First-principles data

monoclinic HfO2, yttrium–hydrogen defect pair (Y_Hf–H_i), net charge 0 e / r2SCAN (remark: such values missed their lab check) / defect-induced change in the 1s binding energy of one oxygen atom 1.1 Å from the center of the defect (initial-state model, relative to the perfect crystal): 1.37 eV / defect-induced change in the 1s binding energy of one oxygen atom 2.1 Å from the center of the defect (initial-state model, relative to the perfect crystal): -0.28 eV / defect-induced change in the 1s binding energy of one oxygen atom 2.2 Å from the center of the defect (initial-state model, relative to the perfect crystal): -0.16 eV / defect-induced change in the 1s binding energy of one oxygen atom 2.3 Å from the center of the defect (initial-state model, relative to the perfect crystal): -0.28 eV / defect-induced change in the 1s binding energy of one oxygen atom 2.7 Å from the center of the defect (initial-state model, relative to the perfect crystal): -0.29 eV / defect-induced change in the 1s binding energy of one oxygen atom 3.0 Å from the center of the defect (initial-state model, relative to the perfect crystal): 0.07 eV
bare, unpassivated NiSi(010) (space group No. 62, Pnma setting, b shortest), C atom (bonded to O and W; one of 3 alike) of intact adsorbed W(CO)6, θ = 0.89 nm⁻² / r2SCAN ΔSCF on r2SCAN+rVV10 geometries (remark: its lab check passed, but had no case like this; the thin slab distorts; the surface is metastable, as it has a lower form; a bond of the surface opens) / C 1s XPS peak position on a Fermi-referenced binding-energy scale calibrated with one measured line: 285.94 eV